{"compound": "tetragonal CoZn", "space_group": "P4/nmm, No. 129", "method": "DFT (r2SCAN)", "magnetization M [μ_B/atom]": 0.88}
{"compound": "Nb3Ni4Ge4", "space_group": "Immm", "method": "DFT (r2SCAN)", "magnetization M [μ_B/atom]": 0.13}
{"compound": "trigonal LiNpSnCl6", "space_group": "P-31c, No. 163", "method": "r2SCAN+rVV10", "magnetization M [μ_B/atom]": 0.44}
{"compound": "rhombohedral Th3PuO8", "space_group": "R-3m, No. 166", "method": "DFT (r2SCAN)", "magnetization M [μ_B/atom]": 0.33}